Formula  Space group  System  Method  Remark  Result  lab value
BaMg2P2  Pnma, no. 62  -  HSEsol  -  mean atomic volume 23.7 Å3/atom  -
Ni2TiSiO6  P2_1/c, no. 14  -  r2SCAN+U  the magnetic order is undecided  net magnetic moment μ 0.20 μ_B/atom  -
ScGa3O3  C2/m, no. 12  -  r2SCAN  -  mean atomic volume 14.3 Å3/atom  -
FeOBr (iron oxybromide)  Pca2_1, no. 29  -  r2SCAN+U+rVV10  -  magnetisation with non-collinear order allowed 0.00 T; net moment per magnetic atom from an unconstrained noncollinear calculation 0.00 Bohr magnetons  -
Ba2Ag(PO4)2  C2/m, no. 12  -  HSE06  -  calculated Eg 2.21 eV  -
Ho2CuO4  Cmce  -  HSE06  4f levels left out  calculated Eg 2.90 eV  -
TiPdSb  F-43m  -  r2SCAN  the magnetic order is undecided  max. atomic moment 0.89 Bohr magnetons; volume magnetization μ0M 0.00 T; magnitude of the spin polarisation P at the Fermi energy 0.00 %; min(E_non-FM) − EFM 0.0 meV per magnetic atom  -
Hf3FeCo2N  P4mm, no. 99  -  r2SCAN  -  ΔEf -0.64 eV atom⁻¹  -
CaSn3Ta2O12  P2/c, no. 13  -  r2SCAN+rVV10  -  net magnetic moment μ 0.00 μ_B/atom  -
Sc4Si  P-42_1c, no. 114  -  r2SCAN  -  D_calc 3.04 g cm⁻³; energy above the convex hull of competing phases 164 meV atom⁻¹; cohesion energy 4.42 eV atom⁻¹; Fermi-level density of states 0.38 per eV per atom  -
SnMoO3  R3m  -  r2SCAN+rVV10  -  ΔEf -1.71 eV atom⁻¹  -
AlPO4  Cmmm  -  r2SCAN  -  D_calc 4.20 g cm⁻³; energy above the convex hull of competing phases 315 meV atom⁻¹; cohesion energy 5.60 eV atom⁻¹  AlPO4 (rhombohedral): density 2.56 g/cm³ (298 K)
TiVGe  I4/mmm, no. 139  -  revTPSS  -  D_calc 6.44 g cm⁻³; Fermi-level density of states 0.53 per eV per atom  -
Gd2MnCrO6  P2_1/c, no. 14  -  r2SCAN+U  -  min(E_non-FM) − EFM -14 meV per magnetic atom  -
Nb2Cr4C3  Pnma  no spin  r2SCAN  -  ΔEf -0.15 eV atom⁻¹  -
Zr3Rh2In3  P-62m, no. 189  -  r2SCAN+DMFT at 600 K with a fixed double counting, paramagnetic  -  DMFT bandgap Eg in the PM phase 0.0 eV; ratio of the DMFT effective mass to the band mass 1.02; DMFT-calculated electronic heat capacity coefficient per f.u. 6.8 mJ/(mol K²); max. local √⟨m_z²⟩ (DMFT) 1.21 Bohr magnetons; largest screened local moment along one axis from paramagnetic DMFT 0.02 Bohr magnetons  -
TiRu2O6  P2_1/c, no. 14  -  r2SCAN  -  D_calc 6.07 g cm⁻³; energy above the convex hull of competing phases 32 meV atom⁻¹; cohesion energy 5.69 eV atom⁻¹; Fermi-level density of states 0.23 per eV per atom  -
Li2(OH)Cl (lithium hydroxide chloride)  Pnma, no. 62  (211) slab  r2SCAN  -  surface energy γ 0.28 J m⁻²  -
Ba2Fe2O5 (dibarium ferrite)  Ama2, no. 40  (011) slab  r2SCAN  -  surface energy γ 0.66 J m⁻²  -
Sr3O2  Cmcm, no. 63  -  r2SCAN  -  max. atomic moment 0.05 Bohr magnetons; volume magnetization μ0M 0.00 T; magnitude of the spin polarisation P at the Fermi energy 0.00 %  -
V3Se5  P63/mmc  -  r2SCAN+rVV10  -  mean atomic volume 20.1 Å3/atom  -
Bi2AlO5  C2/c  -  r2SCAN+rVV10  -  net magnetic moment μ 0.00 μ_B/atom  -
BaTa5Ni3  C2/m, no. 12  -  r2SCAN  -  D_calc 10.44 g cm⁻³; energy above the convex hull of competing phases 108 meV atom⁻¹; cohesion energy 6.32 eV atom⁻¹; Fermi-level density of states 1.00 per eV per atom  -
Na2S4O6·2H2O  C2  -  r2SCAN+rVV10  -  net magnetic moment μ 0.00 μ_B/atom  -